Simulation summary

crystal, symmetry, case, functional, result
Sc₂Ge₂O₇, "C2/m, #12", under 9 GPa, DFT-r2SCAN, calculated smallest direct gap 5.339 eV
Tl₂SCl₄Br₂, "I4/mmm, #139", -, HSE03, calculated smallest direct gap 2.676 eV
ZrAgCu₂LiSe₄, "P4̄2m, #111", -, DFT-r2SCAN, calculated smallest direct gap 1.865 eV
HfSe₃, "Cmcm, #63", ε_biax = -0.5% in the (010) plane, HSE06+D3, "calculated smallest direct gap 1.210 eV; energy relative to the unstrained cell 0.565 meV/atom; mean in-plane stress, positive in tension -0.713 GPa"
BiIrS, "P2₁3, #198", -, DD-r2SCANH, calculated smallest direct gap 1.616 eV
tetragonal LaVO4, I41/amd, +1% uniaxial strain along [100], TPSS, calculated smallest direct gap 3.199 eV
C₆H₈As₂, "P2₁/c, #14", -, HISS+SOC, calculated smallest direct gap 2.019 eV; hole mass (harmonic mean over directions) 0.487 m_e
GaSeS, "Pmna, #53", -, DFT-HSE06, calculated smallest direct gap 3.045 eV; hole mass (harmonic mean over directions) 0.619 m_e
KCsS, "Pnma, #62", at the lattice parameters of RbKS, SCAN, calculated smallest direct gap 3.319 eV
InAuMg₂S₄, "I4̄2m, #121", -, DFT-HSE06, calculated smallest direct gap 2.200 eV; hole mass (harmonic mean over directions) 0.565 m_e
Zn₅CdSe₄Te₂, "P31m, #157", ε_biax = -0.8% in the (0001) plane, DFT-r2SCAN, calculated smallest direct gap 1.454 eV
Zn₃LiKO₄, "Cm, #8", -, DFT-PBEsol, calculated smallest direct gap 1.575 eV
Al₃GaInSb₅, "R3m, #160", ε_biax = -3% in the (0001) plane, rMS-RPBEl, calculated smallest direct gap 0.454 eV
VSc₂AsO₈, "Amm2, #38", "(001)-plane biaxial strain: +2.25%, cell clamped out of plane", DFT-HSE06, "calculated smallest direct gap 4.967 eV; median energy of the optical transitions 9.473 eV; mean in-plane stress, positive in tension 5.032 GPa"
IrAsTe, "Pca2₁, #29", -, WC, calculated smallest direct gap 1.291 eV
InTe, -, two-dimensional structure, r2SCAN+D3(BJ), calculated smallest direct gap 1.913 eV